Computed values

Experiment gives unstrained BaO3Ti (phase not stated) an electron mass of 10 m_e (smallest effective mass, slightly oxygen-deficient). hexagonal BaO3Ti (P6_3/mmc, No. 194) (ε_[0001] = -2%, uniaxial) was studied in PBE, where its mean electron effective mass equals 0.67 electron masses.

Within MACE-MPA-0 (machine-learned potential), CrN2W (P3m1, No. 156) (P3m1 atomic arrangement with 6% mixed pairs) is found to have an energy relative to the P63/mmc order of 30.21 meV/atom.

HfSiO4 (P-3m1) (at 2 GPa) was studied in PBE, where its change in volume equals -2.018 %.

B2CoFe2Mn (Cm, No. 8) (under biaxial strain of +1.6% in the (001) plane) was studied in PBE, where its density of states within about 0.2 eV of the Fermi level equals 0.793 states/eV per atom, its spin polarisation near the Fermi level equals -15.01 %, its largest spin moment on one atom equals 2.007 μB, its energy relative to the unstrained cell equals 6.705 meV/atom and its mean in-plane stress, positive in tension equals 7.160 GPa.

Within PBEsol, C4CrTi2Zr (C2/m, No. 12) (under biaxial strain of +0.5% in the (001) plane) is found to have a net magnetic moment of 0.2 μB per atom.

Within PBEsol, a free-standing 2D crystal of BiI6Sb (both in-plane lattice constants changed by -0.8%) is found to have a mean distance to the nearest neighbour of 3.019 Å, a height between the outermost atoms of 3.588 Å, a shortest distance from I to its first shell of neighbours of 3.012 Å and a longest distance from I to its first shell of neighbours of 3.070 Å.

Within PBE+U, Sr3Co2O5F2 (I4/mmm) is found to have a largest spin moment on one atom of 2.070 μB.

Within LDA, K2NbO6Ta (P4/mmm, No. 123) ([001], [100] shear strain component = +5.4%) (remark: doubtful) is found to have a mean electron effective mass of 0.39 electron masses.

NiO (R-3m) (+3% biaxial strain in the (0001) plane, other dimensions held) was studied in rigid-ion Morse (force field), where its energy relative to the unstrained cell equals 21.90 meV/atom and its mean in-plane stress, positive in tension equals 11.82 GPa.

A free-standing 2D crystal of FeS was studied in r2SCAN, where its density of states within about 0.2 eV of the Fermi level equals 0.451 states/eV per atom.

Within MACE-MPA-0 (machine-learned potential), GeNi3PtSi3 (Pm, No. 6) (under biaxial strain of -1.2% in the (001) plane) is found to have an energy relative to the unstrained cell of 2.750 meV/atom and a mean in-plane stress, positive in tension of -2.795 GPa.

cubic ClCsO4 (+3.6% biaxial strain in (111), no Poisson relaxation) was studied in PBE (remark: without LO-TO splitting), where its highest zone-center phonon frequency equals 1015 cm⁻¹.